Simulation summary

rev-vdW-DF2 gives substitutional Ti on one Si site 2.5 Å below the Si-terminated (112) surface of tetragonal MoSi<sub>2</sub> a Ti height above the topmost atoms of the clean surface of -2.42 Å, an off-centre displacement of the titanium atom of 0.09 Å, a nearest-neighbor Ti–Si distance of 2.60 Å, a nearest-neighbor Ti–Mo distance of 2.64 Å, a Ti Bader charge of 1.14 e and a maximum displacement of the host atoms of 0.24 Å.